Simulation summary

crystal  system  theory  remark  V(r = 1.4 Å) [eV]  V(r = 1.5 Å) [eV]  V(r = 1.6 Å) [eV]  V(r = 1.8 Å) [eV]  V(r = 2 Å) [eV]  V(r = 2.2 Å) [eV]
isolated neutral I–Ba atom pair  lowest electronic state found, relative to the separate atoms  scalar-relativistic Hartree-Fock  not checked against measurements  90.63  66.10  48.70  25.75  12.35  4.938